We ran DFT-HSE06 on a nitrogen atom occupying an oxygen lattice site neighboring a nitrogen atom occupying an oxygen lattice site (N<sub>O</sub>–N<sub>O</sub>) in cassiterite (tin(IV) oxide) (charge +1, spin 1/2, about C1 symmetry) (remark: this charge is never the stable one) and found that its net unpaired spin on all nitrogen atoms combined is 0.85 electrons, its net unpaired spin on all oxygen atoms combined is 0.11 electrons and its net unpaired spin on all tin atoms combined is 0.04 electrons.